{"compound": "Ba3Sc2O5F2", "space_group": "#139", "method": "r2SCAN", "vibrational free energy at 50 K [meV/atom]": 48, "vibrational free energy at 100 K [meV/atom]": 45, "vibrational free energy at 200 K [meV/atom]": 31, "vibrational free energy at 298 K [meV/atom]": 8, "vibrational free energy at 600 K [meV/atom]": -103, "vibrational free energy at 1000 K [meV/atom]": -307}
{"compound": "NiGa2Cl8", "space_group": "#15", "method": "r2SCAN+U+rVV10", "vibrational free energy at 50 K [meV/atom]": 34, "vibrational free energy at 100 K [meV/atom]": 29, "vibrational free energy at 200 K [meV/atom]": 9, "vibrational free energy at 298 K [meV/atom]": -21, "vibrational free energy at 600 K [meV/atom]": -157, "vibrational free energy at 1000 K [meV/atom]": -395}
{"compound": "InCl3 (indium(III) chloride)", "space_group": "#12", "method": "r2SCAN+rVV10", "vibrational free energy at 50 K [meV/atom]": 30, "vibrational free energy at 100 K [meV/atom]": 26, "vibrational free energy at 200 K [meV/atom]": 5, "vibrational free energy at 298 K [meV/atom]": -27, "vibrational free energy at 600 K [meV/atom]": -166, "vibrational free energy at 1000 K [meV/atom]": -411}
{"compound": "Tl2PaBr6", "space_group": "#14", "method": "r2SCAN+rVV10", "vibrational free energy at 50 K [meV/atom]": 12, "vibrational free energy at 100 K [meV/atom]": 0.0, "vibrational free energy at 200 K [meV/atom]": -39, "vibrational free energy at 298 K [meV/atom]": -89, "vibrational free energy at 600 K [meV/atom]": -290, "vibrational free energy at 1000 K [meV/atom]": -615}
{"compound": "Ba2CoWO6", "space_group": "Fm-3m", "method": "r2SCAN+U", "vibrational free energy at 50 K [meV/atom]": 56, "vibrational free energy at 100 K [meV/atom]": 54, "vibrational free energy at 200 K [meV/atom]": 42, "vibrational free energy at 298 K [meV/atom]": 22, "vibrational free energy at 600 K [meV/atom]": -78, "vibrational free energy at 1000 K [meV/atom]": -267}
{"compound": "Cd2Zn2TeSe3", "space_group": "#5", "method": "r2SCAN+rVV10", "vibrational free energy at 50 K [meV/atom]": 23, "vibrational free energy at 100 K [meV/atom]": 17, "vibrational free energy at 200 K [meV/atom]": -9, "vibrational free energy at 298 K [meV/atom]": -45, "vibrational free energy at 600 K [meV/atom]": -202, "vibrational free energy at 1000 K [meV/atom]": -470}
{"compound": "DyCo2Ge2", "space_group": "#139", "method": "r2SCAN", "vibrational free energy at 50 K [meV/atom]": 34, "vibrational free energy at 100 K [meV/atom]": 30, "vibrational free energy at 200 K [meV/atom]": 13, "vibrational free energy at 298 K [meV/atom]": -15, "vibrational free energy at 600 K [meV/atom]": -143, "vibrational free energy at 1000 K [meV/atom]": -372}
{"compound": "ZrTe (zirconium monotelluride)", "space_group": "#187", "method": "r2SCAN", "vibrational free energy at 50 K [meV/atom]": 28, "vibrational free energy at 100 K [meV/atom]": 24, "vibrational free energy at 200 K [meV/atom]": 4, "vibrational free energy at 298 K [meV/atom]": -26, "vibrational free energy at 600 K [meV/atom]": -164, "vibrational free energy at 1000 K [meV/atom]": -407}
{"compound": "Sr3Ta2O8", "space_group": "#15", "method": "r2SCAN", "vibrational free energy at 50 K [meV/atom]": 61, "vibrational free energy at 100 K [meV/atom]": 59, "vibrational free energy at 200 K [meV/atom]": 48, "vibrational free energy at 298 K [meV/atom]": 30, "vibrational free energy at 600 K [meV/atom]": -65, "vibrational free energy at 1000 K [meV/atom]": -245}
{"compound": "phenakite-type lithium selenate", "method": "r2SCAN", "vibrational free energy at 50 K [meV/atom]": 79, "vibrational free energy at 100 K [meV/atom]": 77, "vibrational free energy at 200 K [meV/atom]": 69, "vibrational free energy at 298 K [meV/atom]": 54, "vibrational free energy at 600 K [meV/atom]": -25, "vibrational free energy at 1000 K [meV/atom]": -183}
{"compound": "Sr2ZnAs2", "space_group": "#72", "method": "r2SCAN+rVV10", "vibrational free energy at 50 K [meV/atom]": 23, "vibrational free energy at 100 K [meV/atom]": 18, "vibrational free energy at 200 K [meV/atom]": -6, "vibrational free energy at 298 K [meV/atom]": -42, "vibrational free energy at 600 K [meV/atom]": -195, "vibrational free energy at 1000 K [meV/atom]": -457}
{"compound": "La4MnOSe6", "space_group": "#186", "method": "r2SCAN", "vibrational free energy at 50 K [meV/atom]": 24, "vibrational free energy at 100 K [meV/atom]": 19, "vibrational free energy at 200 K [meV/atom]": -6, "vibrational free energy at 298 K [meV/atom]": -41, "vibrational free energy at 600 K [meV/atom]": -195, "vibrational free energy at 1000 K [meV/atom]": -457}
{"compound": "MgTaV2O6", "space_group": "P1", "method": "r2SCAN+U", "vibrational free energy at 50 K [meV/atom]": 70, "vibrational free energy at 100 K [meV/atom]": 69, "vibrational free energy at 200 K [meV/atom]": 62, "vibrational free energy at 298 K [meV/atom]": 48, "vibrational free energy at 600 K [meV/atom]": -30, "vibrational free energy at 1000 K [meV/atom]": -189}
{"compound": "Rb3(CO3)F", "space_group": "R-3c", "method": "r2SCAN", "vibrational free energy at 50 K [meV/atom]": 63, "vibrational free energy at 100 K [meV/atom]": 58, "vibrational free energy at 200 K [meV/atom]": 37, "vibrational free energy at 298 K [meV/atom]": 7, "vibrational free energy at 600 K [meV/atom]": -120, "vibrational free energy at 1000 K [meV/atom]": -342}
{"compound": "NZP-type KHf2(PO4)3", "method": "r2SCAN", "vibrational free energy at 50 K [meV/atom]": 87, "vibrational free energy at 100 K [meV/atom]": 85, "vibrational free energy at 200 K [meV/atom]": 75, "vibrational free energy at 298 K [meV/atom]": 59, "vibrational free energy at 600 K [meV/atom]": -24, "vibrational free energy at 1000 K [meV/atom]": -185}
{"compound": "CoMn2Ti2S8", "space_group": "#12", "method": "r2SCAN", "vibrational free energy at 50 K [meV/atom]": 40, "vibrational free energy at 100 K [meV/atom]": 38, "vibrational free energy at 200 K [meV/atom]": 24, "vibrational free energy at 298 K [meV/atom]": 0.0, "vibrational free energy at 600 K [meV/atom]": -115, "vibrational free energy at 1000 K [meV/atom]": -325}
{"compound": "BaCa2AgF8", "space_group": "#2", "method": "r2SCAN", "vibrational free energy at 50 K [meV/atom]": 41, "vibrational free energy at 100 K [meV/atom]": 38, "vibrational free energy at 200 K [meV/atom]": 23, "vibrational free energy at 298 K [meV/atom]": -1, "vibrational free energy at 600 K [meV/atom]": -118, "vibrational free energy at 1000 K [meV/atom]": -330}
{"compound": "RuO(PO4)", "space_group": "#15", "method": "r2SCAN", "vibrational free energy at 50 K [meV/atom]": 90, "vibrational free energy at 100 K [meV/atom]": 89, "vibrational free energy at 200 K [meV/atom]": 83, "vibrational free energy at 298 K [meV/atom]": 70, "vibrational free energy at 600 K [meV/atom]": 0.0, "vibrational free energy at 1000 K [meV/atom]": -144}
{"compound": "Ni2PtS6", "space_group": "#12", "method": "r2SCAN+rVV10", "vibrational free energy at 50 K [meV/atom]": 48, "vibrational free energy at 100 K [meV/atom]": 46, "vibrational free energy at 200 K [meV/atom]": 35, "vibrational free energy at 298 K [meV/atom]": 15, "vibrational free energy at 600 K [meV/atom]": -86, "vibrational free energy at 1000 K [meV/atom]": -279}
{"compound": "In2O3 (indium(III) oxide)", "space_group": "#60", "method": "r2SCAN", "vibrational free energy at 50 K [meV/atom]": 60, "vibrational free energy at 100 K [meV/atom]": 59, "vibrational free energy at 200 K [meV/atom]": 49, "vibrational free energy at 298 K [meV/atom]": 31, "vibrational free energy at 600 K [meV/atom]": -60, "vibrational free energy at 1000 K [meV/atom]": -237}
{"compound": "Sr4Se3S", "space_group": "#166", "method": "r2SCAN+rVV10", "vibrational free energy at 50 K [meV/atom]": 24, "vibrational free energy at 100 K [meV/atom]": 19, "vibrational free energy at 200 K [meV/atom]": -4, "vibrational free energy at 298 K [meV/atom]": -39, "vibrational free energy at 600 K [meV/atom]": -189, "vibrational free energy at 1000 K [meV/atom]": -447}
{"compound": "ReAlGe", "space_group": "#107", "method": "r2SCAN", "vibrational free energy at 50 K [meV/atom]": 42, "vibrational free energy at 100 K [meV/atom]": 40, "vibrational free energy at 200 K [meV/atom]": 28, "vibrational free energy at 298 K [meV/atom]": 5, "vibrational free energy at 600 K [meV/atom]": -105, "vibrational free energy at 1000 K [meV/atom]": -309}
{"compound": "BiZrTaO6", "space_group": "#163", "method": "r2SCAN", "vibrational free energy at 50 K [meV/atom]": 61, "vibrational free energy at 100 K [meV/atom]": 58, "vibrational free energy at 200 K [meV/atom]": 46, "vibrational free energy at 298 K [meV/atom]": 26, "vibrational free energy at 600 K [meV/atom]": -72, "vibrational free energy at 1000 K [meV/atom]": -258}
{"compound": "EuHgSn", "space_group": "#186", "method": "r2SCAN", "vibrational free energy at 50 K [meV/atom]": 14, "vibrational free energy at 100 K [meV/atom]": 4, "vibrational free energy at 200 K [meV/atom]": -30, "vibrational free energy at 298 K [meV/atom]": -77, "vibrational free energy at 600 K [meV/atom]": -263, "vibrational free energy at 1000 K [meV/atom]": -571}
{"compound": "α-cobalt metavanadate", "space_group": "#12", "method": "r2SCAN+U", "vibrational free energy at 50 K [meV/atom]": 75, "vibrational free energy at 100 K [meV/atom]": 73, "vibrational free energy at 200 K [meV/atom]": 65, "vibrational free energy at 298 K [meV/atom]": 50, "vibrational free energy at 600 K [meV/atom]": -31, "vibrational free energy at 1000 K [meV/atom]": -192}
{"compound": "V2O3(OH)2", "space_group": "C2/m", "method": "r2SCAN+U+rVV10", "vibrational free energy at 50 K [meV/atom]": 123, "vibrational free energy at 100 K [meV/atom]": 122, "vibrational free energy at 200 K [meV/atom]": 116, "vibrational free energy at 298 K [meV/atom]": 105, "vibrational free energy at 600 K [meV/atom]": 42, "vibrational free energy at 1000 K [meV/atom]": -90}
{"compound": "MgCd2O3", "space_group": "#36", "method": "r2SCAN", "vibrational free energy at 50 K [meV/atom]": 56, "vibrational free energy at 100 K [meV/atom]": 53, "vibrational free energy at 200 K [meV/atom]": 40, "vibrational free energy at 298 K [meV/atom]": 19, "vibrational free energy at 600 K [meV/atom]": -83, "vibrational free energy at 1000 K [meV/atom]": -275}
{"compound": "tetragonal spinel LiZnNbO4", "space_group": "P4322", "method": "r2SCAN", "vibrational free energy at 50 K [meV/atom]": 67, "vibrational free energy at 100 K [meV/atom]": 66, "vibrational free energy at 200 K [meV/atom]": 58, "vibrational free energy at 298 K [meV/atom]": 42, "vibrational free energy at 600 K [meV/atom]": -42, "vibrational free energy at 1000 K [meV/atom]": -209}
{"compound": "Ba3AlS4Br", "space_group": "#62", "method": "r2SCAN+rVV10", "vibrational free energy at 50 K [meV/atom]": 31, "vibrational free energy at 100 K [meV/atom]": 26, "vibrational free energy at 200 K [meV/atom]": 3, "vibrational free energy at 298 K [meV/atom]": -30, "vibrational free energy at 600 K [meV/atom]": -174, "vibrational free energy at 1000 K [meV/atom]": -423}
{"compound": "MnIn(BO3)2", "space_group": "#2", "method": "r2SCAN+U", "vibrational free energy at 50 K [meV/atom]": 99, "vibrational free energy at 100 K [meV/atom]": 98, "vibrational free energy at 200 K [meV/atom]": 92, "vibrational free energy at 298 K [meV/atom]": 81, "vibrational free energy at 600 K [meV/atom]": 15, "vibrational free energy at 1000 K [meV/atom]": -123}
{"compound": "Pb2(BO3)F", "space_group": "#176", "method": "r2SCAN", "vibrational free energy at 50 K [meV/atom]": 68, "vibrational free energy at 100 K [meV/atom]": 64, "vibrational free energy at 200 K [meV/atom]": 47, "vibrational free energy at 298 K [meV/atom]": 22, "vibrational free energy at 600 K [meV/atom]": -90, "vibrational free energy at 1000 K [meV/atom]": -292}
{"compound": "K2Te2 (potassium ditelluride)", "space_group": "#189", "method": "r2SCAN+rVV10", "vibrational free energy at 50 K [meV/atom]": 14, "vibrational free energy at 100 K [meV/atom]": 5, "vibrational free energy at 200 K [meV/atom]": -29, "vibrational free energy at 298 K [meV/atom]": -75, "vibrational free energy at 600 K [meV/atom]": -260, "vibrational free energy at 1000 K [meV/atom]": -566}